tetragonal Ti2Pd2Ni2InAl [P-4m2]
functional: LDA
density of states N(E) averaged over approximately E_F ± 0.2 eV: 0.800 states/eV per atom

trigonal Tl2SnSTe2 [P3m1]
functional: LDA (VWN)
density of states N(E) averaged over approximately E_F ± 0.2 eV: 0.597 states/eV per atom

η-Hf3N2 [R-3m]
functional: r2SCAN
density of states N(E) averaged over approximately E_F ± 0.2 eV: 0.254 states/eV per atom
intraband plasma frequency ω_p (isotropic average): 3.619 eV
unscreened plasma energy in the basal plane: 3.246 eV
c-axis Drude plasma frequency: 4.269 eV
⟨ρλ⟩ (orientational average): 20.47 10⁻¹⁶ Ω m²
in-plane ρλ product: 23.27 10⁻¹⁶ Ω m²

trigonal Pd2AuSbSn [P3m1]
functional: optB88-vdW
density of states N(E) averaged over approximately E_F ± 0.2 eV: 0.424 states/eV per atom

orthorhombic CoPt2 [Immm], constrained to the RhPt2 lattice
functional: PBEsol
density of states N(E) averaged over approximately E_F ± 0.2 eV: 1.010 states/eV per atom
⟨v_F⟩: 3.638 10⁵ m/s
electron spin polarization in an energy window around E_F: -42.25 %
maximum local spin moment: 2.019 μB

orthorhombic TiMoRuPt [Ama2]
functional: PBEsol
density of states N(E) averaged over approximately E_F ± 0.2 eV: 0.976 states/eV per atom

tetragonal ZrRh2Au [P4/mmm]
functional: vdW-DF-cx
density of states N(E) averaged over approximately E_F ± 0.2 eV: 0.818 states/eV per atom
⟨v_F⟩: 3.176 10⁵ m/s

tetragonal PdIn2 [I4/mcm]
functional: MS0
remark: doubtful
density of states N(E) averaged over approximately E_F ± 0.2 eV: 0.356 states/eV per atom